Computed values

Y2PdPt4Si3 (P-4m2) by r2SCAN -> width of hyperbolic range 0.00 eV, mean interband ε2 from 800 to 2500 nm 34
trigonal Rh3Mg2Y (No. 164) by r2SCAN -> width of hyperbolic range 0.00 eV, mean interband ε2 from 800 to 2500 nm 34
MgAu2Al2 (Pmmn) by r2SCAN -> width of hyperbolic range 0.00 eV, mean interband ε2 from 800 to 2500 nm 24
tetragonal Zn3AgSc4 (No. 123) by r2SCAN -> width of hyperbolic range 0.00 eV, mean interband ε2 from 800 to 2500 nm 20